Calculated properties

r2SCAN+rVV10 run on bare TiN(100) surface, reaction [Cl]* + Ru(EtCp)2 → EtCp* + [Cl]Ru(EtCp) (Ru(EtCp)2 = bis(ethylcyclopentadienyl)ruthenium) at a full inhibitor layer of dichlorodimethylsilane (bound by SiMe2Cl2 → SiC2H6Cl* + Cl*; 1.7 per nm²), less one molecule per cell,, 1.78 nm² cell finished: Bader charge of the reacting Ti atom at the transition state = 1.87 e, Bader charge of the reacting Cl atom at the transition state = -0.72 e, Bader charge of the reacting Ru atom at the transition state = 0.72 e
r2SCAN+rVV10 run on pristine anatase TiO2(101), etch step COF2(g) → COF (on 1 O and 1 Ti) + F (on 1 Ti) (COF2 breaking its C-F bond), 1.16 nm² cell (remark: the saddle covers only a later part of the step; charges from the smooth valence density) finished: Bader charge of the reacting Ti atom at the transition state = 2.31 e, Bader charge of the reacting O atom at the transition state = -1.24 e, Bader charge of the reacting C atom at the transition state = 2.35 e, Bader charge of the reacting F atom at the transition state = -0.64 e